{"compound": "gaseous GeF2(NH2)", "system": "name: amidodifluorogermanium", "method": "B2GP-PLYP-D3(BJ)//ωB97X-D3(BJ)", "remark": "not checked against measurements", "vertical ionization energy [eV]": 9.56, "AIE [eV]": 8.45, "EA_v [eV]": 1.95, "AEA [eV]": 2.77, "vertical electron detachment energy of the anion [eV]": 3.55}
{"compound": "clean NiSi(010) (Pnma setting, b the shortest axis)", "system": "intact adsorbed SiH4, areal coverage of 0.89 per square nanometer", "method": "r²SCAN on r²SCAN+rVV10 geometries", "remark": "the thin slab distorts; the surface is metastable, as it has a lower form; at best metastable, as a reacted form is lower", "post-adsorption work function φ [eV]": 4.63}
{"compound": "zinc-blende SiGe", "space_group": "F-43m", "system": "vacancy on the Si sublattice, an ordered alloy, charge -3, spin 1/2, about C2v symmetry, nucleus: Ge with 4 Si at 2.40 to 2.41 Å, 4.16 Å from the atom with the most spin, mean of 4 alike", "method": "DD-PBE0 on HSE06 geometries", "remark": "the isotropic part lacks core polarization", "⁷³Ge isotropic HF parameter a [MHz]": -6.20, "anisotropic ⁷³Ge hyperfine coupling constant b (A∥ = a + 2b) [MHz]": -0.99}
{"compound": "non-crystalline In–Ga–Zn oxide with [In]:[Ga]:[Zn] = 2:1:2", "system": "In atom (bonded to 4 O; 3.99 Å from the defect) at interstitial H (charge -1; as H on metal; nearest metals Zn at 1.6 Å, In at 2.0 Å, Zn at 2.8 Å, Zn at 3.5 Å and Zn at 3.6 Å)", "method": "r2SCAN", "remark": "not checked against measurements; a learned potential made the glass; usually not the lowest form at this charge; without the cell's charged background, about 0.2 eV higher per unit of positive charge; with the core hole its sign may differ", "initial-state indium 1s core-electron binding energy minus its mean value in the film without defects [eV]": 0.12, "In 1s binding energy shift in the initial-state approximation, relative to the same atom without the defect [eV]": 0.01}
{"compound": "interfacial N at coincident W(001)/TiN(001)", "system": "areal solute density 1/0.80 nm⁻², commensurate 8:9 surface cells, θ = 45°, ε(TiN) = -0.2%, -0.2%", "method": "r2SCAN", "remark": "not checked against measurements; an idealized interface, with no sites tried inside the TiN", "fracture-surface segregation energy of an interstitial solute relative to bulk W, solute on the W side (negative if bound) [eV]": -4.17}
{"compound": "amorphous In-Zn oxide (In:Zn = 1:1)", "system": "Zn atom (bonded to 4 O and 1 H; to 4 O without the defect; 1.91 Å from the defect) at an O vacancy holding two H (charge 0; as two H on metals; the missing O was bonded to 2 In and 1 Zn; nearest metals Zn at 1.9 Å, In at 2.0 Å, In at 2.1 Å, In at 3.1 Å and In at 3.4 Å)", "method": "r2SCAN", "remark": "not checked against measurements; a learned potential made the glass; includes a lasting rearrangement of the glass; with the core hole its sign may differ", "initial-state zinc 1s core-electron binding energy minus its mean value in the film without defects [eV]": -0.14, "Zn 1s binding energy shift in the initial-state approximation, relative to the same atom without the defect [eV]": 0.00}
{"compound": "wurtzite AlN with Y on 33.3% of the cation sites", "system": "(0001) film at +1% biaxial strain, one quasi-random Al32Y16N48 cell", "method": "r2SCAN", "remark": "not checked against measurements", "basal-plane static dielectric constant at fixed strain": 10.57, "ε_zz (static, z ∥ c) at constant strain": 14.45}
{"compound": "the reaction MoCl3* → MoCl2* + Cl* on Mo(111)", "method": "harmonic transition-state theory on rev-vdW-DF2", "remark": "this method missed its lab check on barriers", "200 °C forward rate constant, log10(k/s⁻¹)": 10.2, "300 °C forward rate constant, log10(k/s⁻¹)": 10.7, "400 °C forward rate constant, log10(k/s⁻¹)": 11.0, "log10 of the reverse rate coefficient in s⁻¹ per surface site at 300 °C, for unit coverages of the reacting species": 8.5}
{"compound": "aqueous GeH(GeH3)F–H + H2O reaction (Ge–H cleavage, germanium cluster model)", "system": "extra explicit H2O: 3, medium: pure water, mechanism: direct with no adduct, not the lowest path found", "method": "r²SCAN-D4/SMD//B3LYP-D4", "remark": "this method missed its lab check; ωB97M-V's barriers for Ge and SiGe are far above those from measured etch rates", "Gibbs free energy of activation ΔG‡ at 25 °C for the greatest climb from the reactants or any previously reached minimum [kJ/mol]": 121.0}
{"compound": "interstitial C at the Σ3 (111)[1-10] symmetric tilt grain boundary in fluorite NiSi2", "system": "solute coverage of one atom per 0.88 nm²", "method": "r2SCAN", "remark": "not checked against measurements", "ΔE_seg for the preferred segregation site, vs an interstitial site in bulk NiSi2 (<0 = bound) [eV]": -1.12}
{"compound": "gas-phase ion-pair formation e⁻ + AlMe → Al⁺ + CH3⁻ + e⁻", "method": "r²SCAN-D4//ωB97X-D3(BJ)", "remark": "not checked against measurements", "thermochemical threshold at 0 K [eV]": 9.09}
{"compound": "CH3NCCH2* → CH2CNCH2* + H* on the Si-terminated CoSi2(111) surface", "method": "rev-vdW-DF2", "remark": "this method missed its lab check", "activation barrier relative to the adsorbed reactant [eV]": 1.45, "transition-state level on the energy profile, with the gas-phase reactant as zero [eV]": -0.92}